Calculated properties

When MgZnS2 in No. 31 (at 600 K) is calculated with r2SCAN meta-GGA, the phonon thermal conductivity along the a axis is 7.6 W/m-K, the κL along b is 5.5 W/m-K and the lattice thermal conductivity along [001] is 6.8 W/m-K.

When GeB3 in No. 74 is calculated with r2SCAN meta-GGA, the per-axis rms displacement of Ge atoms from equilibrium at 298 K is 0.064 angstrom and the per-axis rms displacement of B atoms from equilibrium at 298 K is 0.061 angstrom.